Calculated properties

crystal & case & method & r_Zn–H (forming bond) [Å] & Mayer bond order of the incipient Zn···H bond \\
\hline
transition state of the gas-phase ligand exchange MoHCp(CO)3 + Zn(C2H5)2 → Mo(C2H5)Cp(CO)3 + ZnH(C2H5) & reaction path with 2S+1 = 1 & ωB97X-D3(BJ) & 1.60 & 0.76 \\